{"compound": "extra Au atom in OSG (SiCOH) with a methyl group on every Si", "system": "q = -1, average of the lowest-energy sites of the cells", "method": "DFT-r2SCAN", "remark": "the glass is a bond-switching model", "QB(Au) [e]": -0.30, "total spin moment of the cell [μB]": 0.0}
{"compound": "HfC", "space_group": "Fm-3m", "system": "Au migration by the interstitial mechanism", "method": "DFT-r2SCAN", "q_Bader(Au) at the transition state [e]": -0.39, "magnetic moment of Au at the transition state [μB]": 0, "saddle-point relaxation volume [Å^3]": 29.7, "d_min(Au-C) at the TS [angstrom]": 1.99, "d_min(Au-Hf) at the TS [angstrom]": 2.30}
{"compound": "substitutional gold on an tungsten site in a-W₃₆Si₁₄N₅₀", "system": "mean across local environments, one per site", "method": "DFT-r2SCAN", "remark": "a learned potential made the glass", "QB(Au) [e]": -0.32, "V_Bader(Au) [Å^3]": 19.6, "atomic magnetic moment of Au [μB]": 0, "shortest interatomic distance from Au [angstrom]": 2.27}
{"compound": "extra gold atom in CH₂-bridged organosilicate glass (SiCOH) with a CH₂ bridge fraction of 0.25", "system": "q = -1, average of the lowest-energy sites of the cells", "method": "DFT-r2SCAN", "remark": "the glass is a bond-switching model", "QB(Au) [e]": -0.10, "total spin moment of the cell [μB]": 0.0}
{"compound": "Ru₂Al₃ intermetallic", "space_group": "I4/mmm", "system": "gold diffusion via vacancies, on the Ru sublattice, in a pair with one Ru vacancy", "method": "DFT-r2SCAN", "Bader charge on Au in the most stable configuration [e]": -2.42, "magnetic moment of the gold atom in the minimum-energy configuration [μB]": 0, "defect relaxation volume in the ground state [Å^3]": 2.7, "shortest Au-Al distance in the lowest-energy state [angstrom]": 2.60, "shortest Au-Ru distance in the lowest-energy state [angstrom]": 2.93}